Calculated properties

Formula & Symmetry & Case & Theory & Remark & Result \\
\hline
Si(100)-(2×1) slab with one OH at the same end of every dimer in a row and one H at the opposite end & - & Co atom (in C3HCoNO4; bonded to 3 C and N, and to Si of the surface) of reacted Co(CO)3(NO) (turned into C3HCoNO4 (with H from the slab, on Si)), coverage 0.85 per nm² & HSE06 ΔSCF on r2SCAN+rVV10 geometries & its lab check passed, but had no case like this; the surface is metastable, as it has a lower form; its calibration, in a metal, may not carry over; other products may be lower; less sure for a transition metal in a compound & binding energy E$_b$ of the cobalt 2p3/2 level with respect to the vacuum level of the surface without adsorbates (calibrated to one measured line) 784.64 eV \\
HfB$_2$ & P6/mmm & vacancy-mediated Ti diffusion, on Hf's site, paired with a vacancy of Hf & r2SCAN & this method missed its lab check; may not be converged with the cell's size & Q at fixed vacancy concentration 6.30 eV \\
lone Pd adatom on stepped Ag(111) at the B step (triangular microfacet) & - & - & r2SCAN+rVV10 & this method missed its lab check on metal adatoms & adatom adsorption energy at the lower step edge, referenced to the isolated atom (negative if bound) -3.901 eV \\
amorphous In-Ga oxide (In:Ga = 1:1) & - & In atom (bonded to 5 O; 3.72 Å from the defect) at an O vacancy holding one H (charge -1; as H on metal; the missing O was bonded to 2 In and 1 Ga; nearest metals Ga at 1.9 Å, In at 2.3 Å, In at 2.5 Å, In at 3.6 Å and Ga at 3.7 Å) & LAK on r2SCAN geometries & such values missed their lab check, which had only other elements; a learned potential made the glass; it may ionize in a larger cell; metals trap two of the electrons, and in HSE06 such forms are almost never as stable as charge +1; the sign means little, as η is near 1 & quadrupole coupling constant C_Q of ¹¹⁵In 144 MHz \\
pristine (110) surface of rutile TiO$_2$ & - & ordered monolayer of the carboxylic acid C13H23F3O2 (R-COOH → RCOO* + H*, R = 12,12,12-trifluorododecyl, H* on a surface anion) & r2SCAN+rVV10 on rev-vdW-DF2 geometries & not checked against measurements; sensitive to the slab's thickness; a small difference, which magnifies errors; at one density or more, not every molecule is bonded to the surface; at one density or more, protons moved, so the layer isn't quite the equation's product & differential reaction energy per molecule from 3.49 to 3.92 molecules/nm² (negative = favorable) -1.0 eV \\
4H-SiC & P6$_3$mc & interstitial Ru, 4H polytype, charge -1, spin 1/2, about C1 symmetry, nucleus: Si with 4 C at 1.86 to 2.01 Å and 1 Ru at 2.28 Å, 2.28 Å from the atom with the most spin & r2SCAN on HSE06 geometries & - & local spin population from Voronoi analysis 0.006 electrons \\
silicon–carbon bond scission by the HF$_2$⁻ ion in water for SiC or SiCO modeled as the cluster Si(OH)$_3$-CH$_2$SiH$_3$ & - & 3 further explicit waters, etchant at 1 mol/L, associative path & ωB97M-V/SMD//B3LYP-D4 & this method missed its lab check & complexation free energy at 25 °C (reactant complex minus separated reactants) 10.4 kJ mol⁻¹ \\
2H-WSe2 & P63/mmc & Nb on W's site next to interstitial H, 2H polytype, at the measured lattice, charge 0, atom: Nb with 1 H at 1.98 Å, 6 Se at 2.55 to 2.59 Å and 2 W at 3.27 Å, part of the defect & PBEsol ΔSCF on r2SCAN geometries & such values missed their lab check, which had only other elements & ΔE$_B$(Nb 3d) relative to Nb_W (q = -1) 0.65 eV \\